DFT results

| Formula | Case | Theory | Remark | Total energy minus that of 0.25 rutile TiO2 and 0.75 rutile GeO2 combined [meV per formula unit] |
|---|---|---|---|---|
| a (110) superlattice of rutile TiO2 and GeO2 | 1 and 3 cation planes in turn, stress-free | r2SCAN+rVV10 | not checked against measurements | 28.3 |